First-principles data

HSE06 on r²SCAN geometries predicts that the O atom (of those within 4 Å) whose 1s level changes most at an O vacancy holding one H (charge +1) in amorphous indium zinc oxide with an atomic In:Zn ratio of 1:5 (remark: such values missed their lab check; a learned potential made the glass; some sites include a lasting rearrangement of the glass) has a mean magnitude of the ¹⁷O quadrupolar coupling constant C_Q over 19 sites of 2.93 MHz, a 19-site minimum of the magnitude of C_Q = eQV_zz/h for O-17 of 1.26 MHz, a highest absolute value of C_Q(¹⁷O) across 19 sites of 5.82 MHz, a site-to-site variation in the absolute ¹⁷O quadrupole coupling constant C_Q (1σ, 19 sites) of 1.46 MHz, a mean abs(C_Q) of ¹⁷O bonded to 2 In and 2 Zn (4 sites) of 2.52 MHz and a mean abs(C_Q) of ¹⁷O bonded to 1 In and 3 Zn (5 sites) of 2.80 MHz.

r2SCAN predicts that an O atom (bonded to 2 In and 1 Zn; to 3 In and 1 Zn without the defect; 1.62 Å from the defect) at an O vacancy holding two H (charge +2; as one H on metal and a hydroxyl; the missing O was bonded to 2 In and 2 Zn; nearest metals Zn at 1.9 Å, In at 2.1 Å, Zn at 2.6 Å, In at 3.0 Å and In at 3.6 Å) in amorphous In-Zn oxide (In:Zn = 1:1) (remark: not checked against measurements; a learned potential made the glass; without the cell's charged background, about 0.2 eV higher per unit of positive charge; with the core hole its sign may differ) has an O 1s binding energy shift without final-state effects, relative to the O average in the defect-free film of 0.01 eV and an initial-state chemical shift of the O 1s XPS binding energy from the same atom's defect-free value of -0.14 eV.

TASK on r²SCAN+rVV10 geometries predicts that HfS<sub>2</sub>(P-3m1):Br_S 1.04%, 3.1×10²⁰ cm⁻³ (bulk layered material, ordered neutral dopants, lattice constants fixed at pristine r2SCAN+rVV10 values, SOC neglected) (remark: not checked against measurements) has a Fermi-surface band velocity as a fraction of the undoped band's, corrected for folding by the dopant superlattice of 0.97, an unfolded-band spectral weight at k<sub>F</sub> of 77 %, a projection of the band onto Br atoms at the Fermi surface of 0.2 % and a projection of the pristine host band onto the atom the dopant replaces, at the Fermi surface of 0.2 %.

ωB97M-V//ωB97X-D3(BJ) gives the reaction of Si(OCH<sub>3</sub>)<sub>4</sub> with N<sub>2</sub>H<sub>4</sub> to form Si(NHNH<sub>2</sub>)(OCH<sub>3</sub>)<sub>3</sub> and CH<sub>3</sub>OH in the gas phase an Eckart tunneling correction factor for the highest transition state at 100 °C of 2.4, an Eckart tunneling correction factor for the highest transition state at 200 °C of 1.7, an Eckart tunneling correction factor for the highest transition state at 300 °C of 1.4 and an Eckart tunneling correction factor for the highest transition state at 400 °C of 1.3.

r²SCAN ΔSCF on r²SCAN+rVV10 geometries gives a surface F atom (bonded to Hf; 0.5 Å below the adsorbate-free surface's top heavy atom) beside intact adsorbed SiH2(NHtBu)2 on HfO<sub>2</sub>(-111) (monoclinic, fluorinated, F coverage 18.3 nm⁻²) (at a coverage of 0.76/nm²) (remark: its lab check passed, but had no case like this; the surface is metastable, as it has a lower form; a bond of the surface opens) an E<sub>B</sub>(F 1s) (adsorbate-free surface E<sub>vac</sub> = 0, calibrated to one experimental line) of 691.16 eV.

HSE06 gives an O vacancy with added F near the Al<sub>2</sub>O<sub>3</sub>/Ge(001) interface (depth 0.4 Å into a-Al<sub>2</sub>O<sub>3</sub> above interface 1, the upper Ge(001) face) (remark: one site in one model; includes a wider rearrangement of the stack; not checked against measurements) a defect passivation energy with chemical potentials set by F<sub>2</sub> molecules (Fermi energy at Ge midgap, negative if exothermic) of -3.51 eV and a reaction energy for passivation by HF with release of 1/2 H<sub>2</sub> (E<sub>F</sub> at Ge mid-gap, negative = exothermic) of -0.61 eV.

PBEsol ΔSCF on r²SCAN+rVV10 geometries predicts that a surface Al atom (bonded to 3 N, and to F of the adsorbate; level with the adsorbate-free surface's top heavy atom; one of 2 alike) beside reacted XeF2 (split into Xe (on Al) and 2 × F (on Al)) on bare AlN(10-10) (coverage 1.08 per nm²) (remark: its lab check passed, but had no case like this; its calibration, in a metal, may not carry over; other products may be lower; less sure, as electrons probably drifted into a level that the hole pulls down) has an E<sub>B</sub>(Al 2p3/2) (adsorbate-free surface E<sub>vac</sub> = 0, calibrated to one experimental line) of 77.77 eV.

PBEsol gives the band of the bend of PH bonded to two In and P (the lower in wavenumber of 2 such; 4 modes per cell) on InP(100)-(2×2), ending in P dimers with one H each (in-plane cell area of 1.4 nm²) (remark: not checked against measurements) an I<sub>IR</sub> per cell (E ⊥ surface) of 0.0 km/mol.